DFT results

formula  case  method  remark  result
reaction AlH(Me-amd)* → Al(Me-amd)* + H* on Rh(111)  Me-amd: N,N'-dimethylacetamidinate  optB88-vdW//rev-vdW-DF2  this method puts whole depositions too far uphill  Δ_rE for separately adsorbed species 0.02 eV
reaction Ru(C2H5)(Cp)* → Ru(C2H5)* + (Cp)* on Ru(10-15)  -  rev-vdW-DF2  this method puts whole depositions too far uphill  Δ_rE for separately adsorbed species -0.44 eV
Ti(C₆H₆)₂* → Ti(C₆H₆)* + C₆H₆* reaction on aluminum-terminated γ-TiAl(110)  -  r²SCAN+rVV10//rev-vdW-DF2  this method puts whole depositions too far uphill; the energy of spin polarization is rev-vdW-DF2's; the slab's lower magnetic state isn't used  Δ_rE for separately adsorbed species -1.56 eV
bond-breaking step that turns adsorbed SiHCl into adsorbed SiH plus chlorine adatom on Ni/Si-terminated NiSi(111)  -  optB88-vdW//rev-vdW-DF2  not checked against measurements  Δ_rE for separately adsorbed species -0.83 eV
wz-CoO(0001) with 5.7 bridging OH nm⁻², as a model of the native oxide on cobalt  reaction C6H6N* + H* → aniline at a full inhibitor layer of aniline (bound by aniline + OH* → C6H6N* + H2O; 3.6 per nm²), slab cell with a surface area of 1.40 nm²  optB88-vdW//r²SCAN+rVV10  r2SCAN+rVV10 missed its lab check on layers' densities and losses; this method nearly closes the oxide's gap  energy change of reaction, with the products still adsorbed 0.37 eV
dissociation step *Al(CH₃)₃ → *Al(CH₃)₂ + *CH₃ on the (110) facet of IrAl terminated by both Al and Ir  -  r²SCAN+rVV10//rev-vdW-DF2  this method puts whole depositions too far uphill; a bond is so stretched that an adsorbate may be little more than its pieces  Δ_rE for separately adsorbed species -0.34 eV
OH-terminated amorphous SiO₂ (4.1 OH nm⁻²)  reaction O-H* + Ru(EtCp)2 → O-Ru(EtCp)* + EtCpH (Ru(EtCp)2 = bis(ethylcyclopentadienyl)ruthenium) at a full inhibitor layer of benzotriazole (bound by benzotriazole + OH* → C6H4N3* + H2O; 2.1 per nm²), slab cell with a surface area of 1.45 nm²  rev-vdW-DF2//r²SCAN+rVV10  not checked against measurements; one patch of a glass that a learned potential made; the slab has a lower form  reaction energy with the products still adsorbed, referenced to the separated reactants 0.67 eV
reaction Co(tmeda)(C2H5)Cl* → Co(tmeda)Cl* + C2H5* on Al/Co-terminated CoAl(110)  tmeda: tetramethylethylenediamine  RPBE//rev-vdW-DF2  this method puts whole depositions too far uphill; the program warned about an electronic state  Δ_rE for separately adsorbed species -1.20 eV